Relaxed structures from a DFT study of P on Te's site next to a vacancy of Te in CdTe (F-43m)

They can include metastable forms and reference structures, such as a clean host or a free molecule. Learned potentials proposed many of the starting structures, and made any amorphous part.

A periodic cell (Cd128PTe126, charge +1), relaxed in HSE06:
255
Lattice="-13.1276 13.1276 13.1276 13.1276 -13.1276 13.1276 13.1276 13.1276 -13.1276" pbc="T T T"
Cd 13.106 9.863 -9.839
Cd 9.875 13.118 -9.818
Te 14.791 8.248 -8.207
Te 11.532 11.518 -8.164
Te 8.211 14.767 -8.204
Cd 9.854 9.854 -6.604
Cd 6.576 13.125 -6.562
Cd 16.175 10.045 -6.46
Te 8.214 4.933 -4.923
Te 21.311 4.938 -4.932
Te 11.506 8.225 -4.914
Te 8.226 11.488 -4.925
Te 4.931 14.765 -4.92
Cd 12.957 10.384 -3.824
Cd 16.833 6.177 -3.715
Cd 6.559 3.291 -3.288
Cd 9.805 6.621 -3.29
Cd 6.548 9.874 -3.311
Cd 9.854 13.167 -3.291
Cd 6.566 16.414 -3.283
Cd 3.282 19.692 -3.274
Te 11.448 4.888 -1.692
Te 11.507 11.477 -1.663
Te 1.638 1.642 -1.64
Te 21.349 1.626 -1.628
Te 4.916 4.92 -1.644
Te 18.081 4.893 -1.605
Te 1.639 8.204 -1.641
Te 8.163 8.209 -1.644
Te 4.921 11.492 -1.641
Te 1.642 14.773 -1.638
Te 8.206 14.774 -1.639
Te 4.925 18.051 -1.641
Te 1.642 21.333 -1.639
Cd 9.806 9.856 -0.058
Cd 0.007 -0.003 0.008
Cd 9.799 3.238 -0.005
Cd 16.398 3.208 -0.019
Cd 3.276 3.28 0.005
Cd 0.004 6.562 0.002
Cd 6.538 6.551 0.013
Cd 3.28 9.846 -0.006
Cd 0.001 13.133 -0.003
Cd 6.562 13.134 -0.005
Cd 3.281 16.416 0.003
Cd 0.001 19.696 0.002
Cd 3.27 22.98 0.009
Cd 12.707 6.149 0.414
Te 8.193 -1.643 1.65
Te 14.77 -1.648 1.646
Te -1.638 1.638 1.646
Te 4.923 1.643 1.64
Te 11.482 1.645 1.642
Te 18.057 1.636 1.645
Te 1.637 4.921 1.643
Te 8.21 4.925 1.639
Te -1.64 8.205 1.641
Te 4.916 8.208 1.643
Te 1.637 11.484 1.634
Te 8.214 11.487 1.63
Te 4.924 14.772 1.64
Te 1.645 18.06 1.647
Te -1.64 21.335 1.641
Te 1.643 -1.635 1.651
Te 21.348 -1.639 1.656
Te 14.812 4.884 1.68
Te 18.081 8.169 1.67
Te 11.447 8.255 1.675
Te 14.72 11.531 1.66
Cd 6.529 -3.264 3.3
Cd 13.123 -3.288 3.286
Cd 3.291 0.007 3.301
Cd 9.831 -0.003 3.288
Cd 16.415 -0.016 3.285
Cd 13.124 3.232 3.331
Cd 0.006 3.271 3.293
Cd 6.558 3.279 3.285
Cd 19.702 3.275 3.288
Cd -3.265 6.558 3.286
Cd 3.276 6.56 3.284
Cd 9.798 6.569 3.325
Cd 0.002 9.845 3.282
Cd 13.152 9.84 3.345
Cd 6.559 9.851 3.272
Cd 3.286 13.118 3.266
Cd 9.845 13.134 3.274
Cd -0.004 16.417 3.269
Cd 6.562 16.414 3.282
Cd 3.284 19.708 3.285
Cd 16.398 6.584 3.355
Te 8.216 -4.904 4.905
Te 11.485 -1.638 4.921
Te 18.058 -1.644 4.927
Te 1.639 1.636 4.929
Te 8.195 1.637 4.927
Te 14.784 1.621 4.943
Te -1.638 4.918 4.926
Te 4.923 4.925 4.92
Te 11.482 4.922 4.919
Te 18.056 4.919 4.927
Te -4.907 8.192 4.937
Te 1.638 8.204 4.921
Te 8.184 8.22 4.942
Te -1.651 11.486 4.913
Te 4.923 11.489 4.919
Te 11.483 11.492 4.925
Te -4.924 14.772 4.922
Te 1.626 14.751 4.902
Te 8.204 14.769 4.919
Te -1.64 18.056 4.921
Te 4.919 18.058 4.929
Te 4.882 -1.66 4.956
Te 14.766 8.207 4.971
Cd 6.574 -6.524 6.529
Cd 3.274 16.375 6.518
Cd -0.008 19.759 6.493
Cd 19.689 -6.56 6.557
Cd 9.84 -3.268 6.568
Cd 16.406 -3.283 6.558
Cd 6.52 0.009 6.556
Cd 13.121 -0.013 6.577
Cd -3.253 3.255 6.573
Cd 3.291 3.264 6.557
Cd 9.831 3.276 6.567
Cd 16.415 3.279 6.579
Cd 13.105 6.544 6.595
Cd -6.552 6.554 6.58
Cd 0.006 6.556 6.566
Cd 6.549 6.556 6.575
Cd -3.27 9.847 6.574
Cd 3.283 9.839 6.556
Cd 9.844 9.85 6.575
Cd -6.563 13.133 6.564
Cd -0.006 13.115 6.556
Cd 6.566 13.127 6.558
Cd -3.283 16.416 6.557
Cd 0.21 -0.117 6.681
Te 4.907 -4.83 8.136
P 1.67 -1.585 8.149
Te 14.765 -8.199 8.207
Te 11.487 -4.917 8.197
Te 18.048 -4.923 8.199
Te 8.185 -1.635 8.199
Te 14.771 -1.645 8.209
Te -1.596 1.6 8.173
Te 4.881 1.609 8.224
Te 11.485 1.643 8.202
Te -4.907 4.908 8.202
Te 1.642 4.914 8.198
Te 8.193 4.915 8.207
Te 14.77 4.918 8.212
Te -8.198 8.199 8.209
Te -1.637 8.201 8.206
Te 4.916 8.206 8.209
Te 11.477 8.205 8.213
Te -4.928 11.484 8.2
Te 1.637 11.48 8.198
Te 8.201 11.491 8.207
Te -8.205 14.772 8.202
Te -1.645 14.766 8.199
Te 4.919 14.775 8.201
Te 1.592 18.03 8.16
Cd 3.047 -0.104 9.647
Cd 13.131 -9.847 9.846
Cd 9.866 -6.578 9.824
Cd 16.407 -6.559 9.845
Cd 13.127 -3.284 9.847
Cd 9.84 -0.005 9.832
Cd 16.406 0.005 9.846
Cd -0.022 3.275 9.828
Cd 6.529 3.264 9.828
Cd -3.282 6.562 9.846
Cd 3.27 6.555 9.839
Cd 9.833 6.555 9.85
Cd 0 9.839 9.849
Cd 6.566 9.838 9.845
Cd -3.284 13.116 9.842
Cd 3.303 13.095 9.825
Cd 9.858 13.117 9.845
Cd 6.61 16.368 9.841
Cd 6.587 -3.298 9.86
Cd 13.123 3.278 9.852
Cd -6.562 9.846 9.854
Cd 13.128 9.843 9.853
Cd -9.844 13.135 9.853
Cd 0.025 16.345 9.85
Te 4.907 -1.572 11.392
Te 1.663 1.644 11.442
Te 11.487 -8.205 11.486
Te 8.24 -4.914 11.477
Te 11.487 -1.633 11.48
Te 8.215 1.659 11.467
Te -1.641 4.923 11.484
Te 4.922 4.925 11.481
Te 11.489 4.928 11.486
Te -4.923 8.202 11.487
Te 1.642 8.204 11.486
Te 8.205 8.205 11.489
Te -8.211 11.483 11.486
Te -1.651 11.478 11.487
Te 4.93 11.482 11.492
Te 11.491 11.485 11.491
Te -4.943 14.75 11.471
Te 1.639 14.72 11.485
Cd 9.863 -9.85 13.133
Cd 6.637 -6.545 13.109
Cd 9.866 -3.26 13.141
Cd 6.573 0.035 13.087
Cd -0.007 0.07 13.059
Cd -3.284 3.294 13.125
Cd 3.284 3.279 13.11
Cd 9.849 3.291 13.125
Cd -6.567 6.568 13.128
Cd 0 6.562 13.123
Cd 6.56 6.563 13.123
Cd -3.295 9.842 13.137
Cd 3.282 9.838 13.127
Cd 9.845 9.845 13.13
Cd -6.579 13.117 13.136
Cd -0.022 13.096 13.147
Cd 6.576 13.11 13.138
Cd 3.705 -2.849 13.512
Te 8.209 -8.207 14.771
Te 8.183 -1.632 14.752
Te -1.64 1.642 14.762
Te 4.919 1.635 14.76
Te 11.482 1.642 14.765
Te -4.927 4.926 14.77
Te 1.644 4.917 14.759
Te 8.2 4.921 14.765
Te -8.205 8.21 14.767
Te -1.639 8.205 14.764
Te 4.924 8.204 14.769
Cd 6.609 -3.278 16.45
Cd 3.273 0.045 16.443
Cd 9.837 0.004 16.401
Cd -0.004 3.294 16.402
Cd 6.561 3.282 16.404
Cd -3.279 6.566 16.401
Cd 3.281 6.561 16.403
Cd 9.844 6.565 16.398
Cd 6.566 9.846 16.405
Te 4.919 -1.638 18.042
Te -1.646 4.926 18.049
Te 4.924 4.923 18.047
Te 1.642 8.201 18.046
Te 8.206 8.202 18.045
Te 1.626 1.662 18.067
Cd 3.303 -3.261 19.723
Cd -0.005 0.007 19.703
Cd -3.29 3.29 19.688
Cd 3.286 3.297 19.701
Cd 0 6.566 19.686
Te 1.637 -1.634 21.339
Te -1.65 1.65 21.333

A periodic cell (Cd128PTe126, charge +1), relaxed in DD-r2SCAN (13.3% exact exchange):
255
Lattice="-13.0835 13.0835 13.0835 13.0835 -13.0835 13.0835 13.0835 13.0835 -13.0835" pbc="T T T"
Cd 13.063 9.831 -9.805
Cd 9.845 13.072 -9.783
Te 14.743 8.222 -8.181
Te 8.185 14.717 -8.175
Te 11.496 11.48 -8.133
Cd 9.824 9.819 -6.579
Cd 6.556 13.08 -6.538
Cd 16.121 10.014 -6.44
Te 8.185 4.916 -4.908
Te 21.237 4.925 -4.914
Te 11.47 8.196 -4.893
Te 8.202 11.449 -4.907
Te 4.916 14.714 -4.904
Cd 12.911 10.356 -3.815
Cd 16.783 6.153 -3.71
Cd 6.537 3.28 -3.278
Cd 3.269 6.547 -3.271
Cd 9.769 6.599 -3.281
Cd 6.525 9.841 -3.299
Cd 3.268 13.089 -3.27
Cd 9.824 13.121 -3.277
Cd 6.546 16.358 -3.271
Cd 3.272 19.627 -3.264
Te 11.41 4.874 -1.69
Te 11.471 11.435 -1.654
Te 1.633 1.637 -1.635
Te 21.277 1.622 -1.622
Te 4.899 4.903 -1.638
Te 18.018 4.88 -1.596
Te 1.634 8.177 -1.635
Te 8.132 8.18 -1.638
Te 4.904 11.454 -1.635
Te 1.638 14.724 -1.633
Te 8.18 14.724 -1.633
Te 4.909 17.99 -1.636
Te 1.638 21.262 -1.635
Cd 9.769 9.823 -0.057
Cd 0.007 -0.003 0.008
Cd 9.767 3.229 -0.008
Cd 16.343 3.195 -0.019
Cd 3.265 3.268 0.005
Cd 0.005 6.54 0.002
Cd 6.515 6.528 0.014
Cd 3.269 9.813 -0.005
Cd 0.001 13.089 -0.003
Cd 6.54 13.091 -0.004
Cd 3.271 16.363 0.002
Cd 0.001 19.631 0.002
Cd 3.26 22.903 0.008
Cd 12.658 6.122 0.42
Te 1.638 -1.628 1.646
Te 8.167 -1.636 1.643
Te 14.722 -1.642 1.64
Te -1.631 1.632 1.641
Te 4.908 1.638 1.634
Te 11.445 1.643 1.634
Te 17.998 1.63 1.641
Te 1.632 4.903 1.638
Te 8.185 4.909 1.633
Te -1.634 8.178 1.636
Te 4.899 8.18 1.639
Te 1.632 11.446 1.629
Te 8.185 11.45 1.626
Te 4.908 14.724 1.635
Te 1.64 18.001 1.641
Te -1.634 21.265 1.635
Te 21.279 -1.633 1.652
Te 14.767 4.87 1.672
Te 18.018 8.138 1.662
Te 11.41 8.232 1.668
Te 14.667 11.491 1.653
Cd 6.509 -3.252 3.287
Cd 13.079 -3.276 3.275
Cd 3.281 0.007 3.29
Cd 9.8 -0.001 3.275
Cd 16.362 -0.016 3.275
Cd 13.084 3.224 3.318
Cd 0.007 3.259 3.283
Cd 6.538 3.269 3.273
Cd 19.638 3.263 3.279
Cd -3.253 6.536 3.276
Cd 3.265 6.537 3.274
Cd 9.767 6.55 3.313
Cd 16.344 6.561 3.347
Cd 0.004 9.812 3.271
Cd 6.537 9.82 3.262
Cd 13.107 9.809 3.337
Cd 3.275 13.076 3.255
Cd 9.811 13.093 3.265
Cd -0.004 16.363 3.257
Cd 6.539 16.362 3.272
Cd 3.274 19.644 3.273
Te 8.189 -4.886 4.887
Te 4.867 -1.655 4.938
Te 11.447 -1.631 4.903
Te 17.999 -1.638 4.911
Te 1.634 1.629 4.913
Te 8.169 1.633 4.909
Te 14.735 1.616 4.926
Te -1.631 4.9 4.91
Te 4.908 4.908 4.904
Te 11.445 4.908 4.899
Te 17.998 4.901 4.912
Te -4.89 8.164 4.92
Te 1.633 8.177 4.905
Te 8.157 8.194 4.926
Te -1.646 11.448 4.895
Te 4.907 11.453 4.904
Te 11.443 11.456 4.91
Te 1.621 14.703 4.884
Te 8.176 14.723 4.903
Te -1.635 17.996 4.904
Te 4.902 18 4.915
Te -4.903 21.258 4.902
Te 14.717 8.18 4.956
Cd 6.55 -6.497 6.508
Cd 9.808 -3.256 6.545
Cd 16.352 -3.271 6.536
Cd 6.499 0.009 6.532
Cd 3.281 3.252 6.534
Cd 9.8 3.267 6.542
Cd 0.007 6.534 6.545
Cd 3.273 9.807 6.534
Cd -0.006 13.072 6.533
Cd 6.542 13.087 6.537
Cd 3.259 16.324 6.497
Cd -3.272 16.361 6.533
Cd -0.008 19.694 6.469
Cd 13.077 -0.012 6.554
Cd -3.239 3.242 6.553
Cd 16.362 3.267 6.558
Cd -6.528 6.531 6.559
Cd 6.527 6.535 6.553
Cd 13.061 6.522 6.574
Cd -3.258 9.814 6.551
Cd 9.81 9.819 6.554
Cd 0.215 -0.12 6.662
Te 4.888 -4.808 8.109
P 1.668 -1.582 8.124
Te -1.588 1.591 8.146
Te 1.583 17.973 8.134
Te 14.716 -8.17 8.179
Te 11.45 -4.899 8.168
Te 17.988 -4.906 8.171
Te 8.159 -1.628 8.17
Te 14.722 -1.639 8.181
Te 4.867 1.603 8.197
Te 11.447 1.639 8.173
Te -4.888 4.89 8.174
Te 1.638 4.896 8.17
Te 8.167 4.899 8.178
Te 14.722 4.902 8.184
Te -8.169 8.172 8.181
Te -1.63 8.174 8.178
Te 4.9 8.179 8.181
Te 11.438 8.178 8.185
Te -4.912 11.445 8.17
Te 1.631 11.443 8.169
Te 8.172 11.456 8.18
Te -1.641 14.716 8.169
Te 4.901 14.731 8.175
Cd 3.037 -0.102 9.612
Cd 13.087 -9.813 9.813
Cd 9.834 -6.555 9.79
Cd 6.568 -3.285 9.826
Cd 13.084 -3.273 9.815
Cd 9.808 -0.003 9.799
Cd -0.021 3.264 9.795
Cd 6.509 3.255 9.794
Cd 13.079 3.267 9.818
Cd -3.27 6.541 9.812
Cd 3.26 6.533 9.806
Cd 9.8 6.534 9.816
Cd -6.54 9.814 9.82
Cd 0.001 9.807 9.815
Cd 6.544 9.806 9.812
Cd 13.085 9.81 9.819
Cd -9.811 13.091 9.819
Cd -3.273 13.072 9.807
Cd 3.292 13.052 9.791
Cd 9.825 13.074 9.812
Cd 0.024 16.289 9.816
Cd 6.586 16.317 9.812
Te 4.888 -1.567 11.35
Te 11.45 -8.177 11.448
Te 8.215 -4.896 11.438
Te 11.45 -1.626 11.441
Te 1.66 1.639 11.404
Te 8.189 1.655 11.428
Te -1.634 4.906 11.444
Te 4.907 4.91 11.442
Te 11.452 4.912 11.447
Te -4.906 8.175 11.446
Te 1.638 8.177 11.447
Te -8.184 11.444 11.446
Te -1.645 11.44 11.447
Te -4.927 14.7 11.431
Te 1.633 14.669 11.446
Te 8.178 8.179 11.45
Te 4.915 11.444 11.454
Te 11.453 11.447 11.452
Cd 6.55 0.034 13.039
Cd -0.008 0.073 13.015
Cd 9.831 -9.817 13.09
Cd 6.619 -6.523 13.065
Cd 9.834 -3.248 13.097
Cd -3.273 3.284 13.082
Cd 3.274 3.269 13.065
Cd 9.817 3.281 13.081
Cd -6.544 6.546 13.082
Cd 0.001 6.54 13.078
Cd 6.539 6.543 13.079
Cd -3.284 9.809 13.092
Cd 3.272 9.806 13.082
Cd 9.814 9.814 13.085
Cd -6.557 13.072 13.091
Cd -0.022 13.052 13.103
Cd 6.555 13.067 13.094
Cd 3.7 -2.832 13.472
Te 8.183 -8.18 14.722
Te 8.153 -1.628 14.7
Te -1.635 1.638 14.713
Te 4.902 1.627 14.709
Te 11.443 1.637 14.715
Te -4.91 4.91 14.72
Te 1.64 4.901 14.708
Te 8.173 4.905 14.715
Te -8.176 8.183 14.715
Te -1.632 8.178 14.713
Te 4.909 8.178 14.719
Cd 9.803 0.003 16.343
Cd -0.004 3.285 16.346
Cd 6.539 3.27 16.347
Cd -3.267 6.545 16.345
Cd 3.271 6.54 16.346
Cd 9.811 6.544 16.341
Cd 6.586 -3.27 16.392
Cd 3.259 0.045 16.385
Cd 6.546 9.813 16.35
Te 4.901 -1.633 17.978
Te 8.176 1.639 17.986
Te 1.621 1.658 18.006
Te -1.64 4.911 17.989
Te 4.908 4.907 17.985
Te 1.638 8.174 17.985
Cd -0.006 0.009 19.637
Cd 6.542 0.005 19.622
Cd -3.281 3.282 19.623
Cd 3.275 3.287 19.633
Cd 0.002 6.545 19.62
Cd 6.54 6.546 19.618
Cd 3.293 -3.249 19.657
Te 1.631 -1.627 21.266
Te -1.646 1.648 21.261
Te 4.907 1.638 21.256

A periodic cell (Cd128PTe126, charge +1), relaxed in r2SCAN:
255
Lattice="-13.1149 13.1149 13.1149 13.1149 -13.1149 13.1149 13.1149 13.1149 -13.1149" pbc="T T T"
Cd 13.093 9.855 -9.829
Cd 9.868 13.103 -9.807
Te 14.779 8.242 -8.202
Te 11.525 11.509 -8.151
Te 8.205 14.752 -8.194
Cd 9.85 9.842 -6.593
Cd 6.572 13.111 -6.553
Cd 16.158 10.038 -6.456
Te 8.205 4.928 -4.92
Te 21.287 4.937 -4.926
Te 11.499 8.215 -4.903
Te 8.222 11.477 -4.919
Te 4.928 14.749 -4.915
Cd 12.945 10.383 -3.826
Cd 16.826 6.167 -3.721
Cd 6.553 3.288 -3.285
Cd 3.277 6.563 -3.279
Cd 9.791 6.616 -3.289
Cd 6.541 9.866 -3.308
Cd 9.851 13.151 -3.284
Cd 6.562 16.397 -3.279
Cd 3.28 19.674 -3.272
Te 11.437 4.885 -1.696
Te 11.5 11.461 -1.658
Te 1.637 1.641 -1.639
Te 21.328 1.626 -1.627
Te 4.911 4.914 -1.642
Te 18.062 4.891 -1.598
Te 1.638 8.196 -1.639
Te 8.15 8.2 -1.642
Te 4.916 11.482 -1.639
Te 1.642 14.76 -1.636
Te 8.201 14.758 -1.638
Te 4.921 18.033 -1.64
Te 1.641 21.313 -1.639
Cd 9.791 9.847 -0.058
Cd 0.007 -0.003 0.008
Cd 9.792 3.239 -0.009
Cd 16.382 3.201 -0.02
Cd 3.273 3.276 0.005
Cd 6.53 6.542 0.015
Cd 0.005 6.555 0.002
Cd 3.277 9.837 -0.005
Cd 0.002 13.121 -0.002
Cd 6.556 13.123 -0.005
Cd 3.279 16.402 0.002
Cd 0.001 19.678 0.002
Cd 3.267 22.958 0.008
Cd 12.686 6.135 0.422
Te 1.642 -1.632 1.65
Te 8.186 -1.64 1.647
Te 14.757 -1.646 1.645
Te -1.635 1.635 1.645
Te 4.919 1.642 1.639
Te 11.472 1.647 1.638
Te 18.041 1.634 1.645
Te 1.635 4.915 1.643
Te 8.205 4.921 1.637
Te -1.638 8.197 1.64
Te 4.911 8.2 1.644
Te 1.636 11.474 1.633
Te 8.205 11.478 1.63
Te 4.92 14.76 1.639
Te 1.643 18.044 1.644
Te -1.638 21.316 1.639
Te 21.33 -1.636 1.655
Te 14.804 4.881 1.676
Te 18.062 8.156 1.666
Te 11.437 8.254 1.672
Te 14.7 11.519 1.656
Cd 6.525 -3.26 3.295
Cd 13.11 -3.284 3.283
Cd 3.289 0.008 3.298
Cd 9.824 0 3.283
Cd 16.4 -0.015 3.283
Cd 13.116 3.233 3.325
Cd 0.006 3.267 3.291
Cd 6.555 3.277 3.281
Cd 19.685 3.271 3.287
Cd -3.261 6.552 3.284
Cd 3.273 6.552 3.282
Cd 9.792 6.567 3.319
Cd 0.004 9.836 3.279
Cd 6.553 9.843 3.27
Cd 13.14 9.832 3.346
Cd 3.283 13.107 3.263
Cd 9.835 13.124 3.273
Cd -0.004 16.401 3.265
Cd 6.554 16.401 3.28
Cd 3.283 19.689 3.28
Cd 16.382 6.578 3.357
Te 8.208 -4.898 4.899
Te 11.474 -1.635 4.914
Te 18.043 -1.642 4.923
Te 1.636 1.632 4.926
Te 8.188 1.636 4.921
Te 14.77 1.62 4.938
Te -1.635 4.912 4.922
Te 4.919 4.919 4.916
Te 11.472 4.919 4.911
Te 18.041 4.913 4.924
Te -4.902 8.184 4.932
Te 1.637 8.196 4.917
Te 8.176 8.213 4.937
Te -1.65 11.476 4.906
Te 4.919 11.48 4.915
Te 11.47 11.484 4.922
Te 1.625 14.739 4.896
Te 8.195 14.758 4.915
Te -1.639 18.039 4.915
Te 4.914 18.043 4.927
Te -4.914 21.31 4.914
Te 4.878 -1.66 4.951
Te 14.752 8.199 4.971
Cd 19.671 -6.552 6.55
Cd 6.564 -6.512 6.526
Cd 6.514 0.01 6.548
Cd 3.289 3.259 6.55
Cd 3.281 9.83 6.549
Cd -0.006 13.103 6.548
Cd -3.28 16.4 6.549
Cd 3.266 16.365 6.515
Cd -0.009 19.743 6.483
Cd 9.831 -3.264 6.561
Cd 16.391 -3.279 6.552
Cd 13.108 -0.012 6.57
Cd -3.247 3.249 6.569
Cd 9.824 3.275 6.558
Cd 16.4 3.275 6.573
Cd -6.543 6.547 6.574
Cd 0.007 6.55 6.56
Cd 13.091 6.537 6.59
Cd 6.542 6.55 6.569
Cd -3.266 9.838 6.567
Cd 9.834 9.842 6.569
Cd 6.557 13.118 6.553
Cd 0.217 -0.122 6.68
Te 4.899 -4.816 8.127
P 1.675 -1.585 8.142
Te 14.751 -8.19 8.199
Te 11.477 -4.911 8.188
Te 18.031 -4.918 8.191
Te 8.178 -1.632 8.189
Te 14.757 -1.643 8.201
Te -1.59 1.594 8.164
Te 4.878 1.606 8.218
Te 11.474 1.643 8.192
Te -4.9 4.902 8.194
Te 1.642 4.907 8.19
Te 8.186 4.91 8.198
Te 14.757 4.913 8.204
Te -8.188 8.191 8.201
Te -1.634 8.194 8.198
Te 4.912 8.199 8.201
Te 11.465 8.198 8.205
Te -4.923 11.473 8.19
Te 1.635 11.47 8.188
Te 8.191 11.483 8.199
Te -1.645 14.751 8.188
Te 4.913 14.767 8.194
Te 1.585 18.017 8.153
Cd 3.043 -0.101 9.635
Cd 13.119 -9.836 9.836
Cd 9.858 -6.572 9.813
Cd 13.115 -3.281 9.838
Cd 9.831 -0.004 9.822
Cd 16.391 0.006 9.836
Cd -0.022 3.271 9.818
Cd 6.525 3.262 9.818
Cd 13.11 3.275 9.842
Cd 3.267 6.549 9.829
Cd 9.823 6.549 9.84
Cd -3.278 6.557 9.835
Cd -6.555 9.838 9.843
Cd 0.001 9.831 9.839
Cd 6.56 9.829 9.835
Cd 13.116 9.834 9.842
Cd -9.834 13.123 9.842
Cd -3.281 13.103 9.83
Cd 3.301 13.083 9.814
Cd 9.849 13.106 9.835
Cd 0.025 16.327 9.84
Cd 6.6 16.357 9.836
Cd 6.584 -3.293 9.851
Te 4.899 -1.569 11.374
Te 1.664 1.644 11.43
Te 11.477 -8.197 11.475
Te 8.237 -4.907 11.465
Te 11.477 -1.63 11.468
Te 8.208 1.658 11.456
Te -1.638 4.918 11.471
Te 4.919 4.922 11.469
Te 11.479 4.924 11.475
Te -4.917 8.195 11.474
Te 1.642 8.196 11.474
Te 8.197 8.199 11.478
Te -8.203 11.472 11.474
Te -1.65 11.467 11.474
Te 4.927 11.472 11.481
Te 11.481 11.475 11.479
Te -4.939 14.735 11.459
Te 1.637 14.702 11.473
Cd -0.009 0.074 13.045
Cd 9.854 -9.841 13.121
Cd 6.636 -6.538 13.096
Cd 9.858 -3.255 13.13
Cd 6.563 0.032 13.069
Cd -3.281 3.292 13.113
Cd 3.283 3.278 13.098
Cd 9.84 3.288 13.113
Cd -6.56 6.562 13.114
Cd 0.001 6.556 13.109
Cd 6.555 6.559 13.11
Cd -3.292 9.832 13.123
Cd 3.28 9.83 13.114
Cd 9.837 9.837 13.116
Cd -6.572 13.104 13.122
Cd -0.024 13.083 13.136
Cd 6.571 13.098 13.125
Cd 3.711 -2.837 13.506
Te 8.172 -1.631 14.736
Te -1.639 1.643 14.749
Te 4.914 1.631 14.745
Te 1.643 4.913 14.744
Te -1.636 8.198 14.748
Te 8.203 -8.201 14.758
Te 11.47 1.64 14.75
Te -4.922 4.922 14.755
Te 8.192 4.917 14.75
Te -8.196 8.203 14.75
Te 4.921 8.198 14.754
Cd 6.6 -3.278 16.43
Cd 3.266 0.043 16.423
Cd 9.826 0.002 16.382
Cd -0.004 3.293 16.386
Cd 6.554 3.278 16.386
Cd -3.275 6.56 16.384
Cd 3.279 6.555 16.385
Cd 9.834 6.56 16.381
Cd 6.562 9.837 16.39
Te 4.913 -1.636 18.021
Te 8.195 1.643 18.029
Te 1.625 1.661 18.049
Te -1.644 4.922 18.032
Te 4.92 4.919 18.028
Te 1.642 8.194 18.028
Cd 3.301 -3.256 19.705
Cd -0.006 0.01 19.684
Cd 6.557 0.004 19.669
Cd -3.289 3.29 19.67
Cd 3.283 3.295 19.68
Cd 0.002 6.56 19.667
Te 1.635 -1.631 21.318
Te 4.919 1.642 21.307
Te -1.65 1.652 21.312
